SevenNet-l3i5 (machine-learned potential) gives Ni$_2$Si$_3$Ta [P-4m2] (remark: without LO-TO splitting) a highest optical phonon frequency at Γ of 403 cm^-1.

PET-OMat-S (machine-learned potential) predicts that Co$_2$Si (dicobalt silicide) [Fm-3m] (biaxially strained by -1% in the (001) plane) (remark: without LO-TO splitting) has a highest optical phonon frequency at Γ of 427 cm^-1.

r²SCAN gives As$_4$Ge$_3$ [P-43m] (remark: without LO-TO splitting) a highest optical phonon frequency at Γ of 279 cm^-1.

r2SCAN+D3(BJ) gives Br$_3$H$_2$ISc$_2$ [P3m1] (remark: without LO-TO splitting) a highest optical phonon frequency at Γ of 995 cm^-1.

PBEsol predicts that HgCd4Se4Te [Imm2] (on the lattice of HgZn4Se4Te) (remark: without LO-TO splitting) has a highest optical phonon frequency at Γ of 250 cm^-1.

rVV10 gives NbMnTe4 [P2/m] (on the lattice of IrMnTe4) (remark: without LO-TO splitting) a highest optical phonon frequency at Γ of 212 cm^-1.

PET-OMat-S+D3(BJ) (machine-learned potential) predicts that BaAg2SnS2Se2 [C2] (-2% biaxial strain in the (001) plane) (remark: without LO-TO splitting) has a highest optical phonon frequency at Γ of 330 cm^-1.

r2SCAN+D3(BJ) gives Ba$_2$CdH$_6$ [Fm-3m] (remark: without LO-TO splitting) a highest optical phonon frequency at Γ of 1245 cm^-1.

PBEsol+D3(BJ) predicts that MgCdSTe [P3m1] (-0.5% uniaxial strain along [0001]) (remark: without LO-TO splitting) has a highest optical phonon frequency at Γ of 363 cm^-1.

r²SCAN predicts that Ag2Zn [I4/mmm] (-1.2% biaxial strain in the (100) plane) (remark: without LO-TO splitting) has a highest optical phonon frequency at Γ of 170 cm^-1.

r²SCAN gives IrZr$_2$ [I4/mcm] (strained +3% in shear between [100] and [001]) (remark: without LO-TO splitting) a highest optical phonon frequency at Γ of 203 cm^-1.

r²SCAN predicts that AgCu$_4$Pt$_4$Ti [Pmmm] (biaxially strained by -4.5% in the (100) plane) (remark: without LO-TO splitting) has a highest optical phonon frequency at Γ of 281 cm^-1.

SevenNet-0+D3(BJ) (machine-learned potential) gives CaLaZnTaO6 [Cm] (remark: without LO-TO splitting) a highest optical phonon frequency at Γ of 768 cm^-1.

HSE06 gives LaNi2As2 [I4/mmm] (-1.5% biaxial strain in the (001) plane) (remark: without LO-TO splitting) a highest optical phonon frequency at Γ of 246 cm^-1.

SG4 gives ordered HgSe$_{0.5}$Te$_{0.5}$ [R3m] (biaxially strained by +4.5% in the (11-20) plane) (remark: without LO-TO splitting) a highest optical phonon frequency at Γ of 153 cm^-1.

r²SCAN predicts that purple gold (AuAl$_2$) (remark: without LO-TO splitting) has a highest optical phonon frequency at Γ of 263 cm^-1.